Simulation summary

WC predicts that Hf$_{2}$TiRh$_{3}$Ni$_{2}$B (space group Amm2) (remark: doubtful: it includes the strain energy of another functional's geometry) has an energy of mixing ΔE$_{mix}$ (reference states: Hf$_{3}$Rh$_{3}$Ni$_{2}$B and Ti$_{3}$Rh$_{3}$Ni$_{2}$B, both in space group P$\bar{6}$2m) of 12.53 meV per atom.